Simulation summary

Calculations on C₁₂H₁₄N₄O₆Zn (P1̄, no. 2) (at 1 GPa) with DFT-LDA (remark: doubtful) yield a mh* (harmonic average over directions) of 2.512 m_0.
With DFT (PBEsol), we obtain for In₂CdCs₄Cl₁₂ (R3̄m, no. 166) (remark: doubtful) a mh* (harmonic average over directions) of 1.616 m_0.
Calculations on BiLiO₂ (P2₁/m, no. 11) with rev-vdW-DF2 (remark: doubtful) yield a mh* (harmonic average over directions) of 1.472 m_0.
Calculations on a free-standing 2D crystal of BiSbTe₃ (+4% uniaxial strain along a shortest lattice vector) with DFT (PBEsol) yield a mh* (harmonic average over directions) of 0.373 m_0, an E_strained − E_unstrained of 8.045 meV per atom and a uniaxial stress as force per unit width (positive for tension) of 2.043 N/m.
Calculations on Sc₂O₃ (Pbcn, no. 60) with DFT (PBEsol) (remark: doubtful) yield a mh* (harmonic average over directions) of 1.333 m_0.
With MS2, we obtain for hexagonal BN (-4.5% biaxial strain in the (0001) plane, other dimensions held) (remark: doubtful) a mh* (harmonic average over directions) of 0.969 m_0.
Calculations on ZnMgO₂ (P3m1, no. 156) (-3% uniaxial strain along [11-20]) with DFT (PBEsol) (remark: doubtful) yield a mh* (harmonic average over directions) of 0.759 m_0.
With mBJ, we obtain for HgCd₄Se₅ (I4̄, no. 82) a mh* (harmonic average over directions) of 0.340 m_0.
Calculations on Al₂Sr₃O₆ (I4/mmm, no. 139) (-1.2% biaxial strain in the (100) plane) with MS0 yield a mh* (harmonic average over directions) of 1.089 m_0.
With MS0, we obtain for Ag4In4S6TeSe (P1) a mh* (harmonic average over directions) of 0.310 m_0.
Calculations on Cu₂SO₃ (P2₁/c, no. 14) (+1.6% biaxial strain in the (010) plane) with r2SCAN meta-GGA (remark: doubtful) yield a mh* (harmonic average over directions) of 4.455 m_0.
With DFT (PBEsol), we obtain for AgScCs₂Cl₆ (Fm3̄m, no. 225) a mh* (harmonic average over directions) of 0.846 m_0.
With r2SCAN meta-GGA, we obtain for C₁₈H₈N₄O₂ (C2/m, no. 12) (at 1.5 GPa) a mh* (harmonic average over directions) of 1.726 m_0.
Calculations on La₂Te₂S (R3̄m, no. 166) with r2SCAN+D3(BJ) yield a mh* (harmonic average over directions) of 1.360 m_0.
With DFT (PBEsol), we obtain for In₂B₃N₅ (I4̄m2, no. 119) (at 2 GPa) (remark: doubtful) a mh* (harmonic average over directions) of 0.412 m_0.
With r2SCAN meta-GGA, we obtain for Rb₃CsP₂I₁₀ (Pmm2, no. 25) a mh* (harmonic average over directions) of 1.851 m_0.
With optB88-vdW, we obtain for Rb₂I₃BrF₂ (Amm2, no. 38) (Amm2 order with 0% unlike pairs) a mh* (harmonic average over directions) of 1.105 m_0.
Calculations on NaCl (R3m, no. 160) (+1.5% biaxial strain in the (11-20) plane) with DFT (PBEsol) (remark: doubtful) yield a mh* (harmonic average over directions) of 2.398 m_0.
Calculations on CBrAs (R3m) (-0.5% biaxial strain in the (0001) plane) with GLLB-SC yield a mh* (harmonic average over directions) of 1.474 m_0.
Calculations on Ti₃Si₄C₇ (R3m, no. 160) (+0.8% biaxial strain in the (0001) plane) with DFT (PBEsol) yield a mh* (harmonic average over directions) of 0.780 m_0, an E_strained − E_unstrained of 1.892 meV per atom and a mean in-plane stress (negative in compression) of 3.358 GPa.
With DFT (PBEsol), we obtain for In₄SrBaO₈ (Pm, no. 6) (at 12 GPa) a mh* (harmonic average over directions) of 1.354 m_0.
With r2SCAN meta-GGA, we obtain for InAlZnS₂Te₂ (C2, no. 5) (remark: doubtful) a mh* (harmonic average over directions) of 0.384 m_0.
Calculations on Ba₆K₃SbAs₂O₃ (C2/m, no. 12) with DFT (PBEsol) yield a mh* (harmonic average over directions) of 0.186 m_0.
Calculations on HfSi₃O₈ (C2/m, no. 12) with r2SCAN meta-GGA yield a mh* (harmonic average over directions) of 1.526 m_0.